Computed values

tetragonal Ag1 O1 Rb1 in I4/mmm, No. 139; HSE06@PBE; theoretical bandgap 2.98 eV